## GdAlH6 in R-3m, No. 166
PBEsol+U+SOC results
largest atomic spin magnetic moment: 6.820 μ_B
maximum on-site orbital magnetic moment (absolute value): 0.007 μ_B

## Hf5Bi4 in I4/m, No. 87, -0.8% biaxial strain in the (001) plane
PBEsol results
calculated bandgap energy: 0.00 eV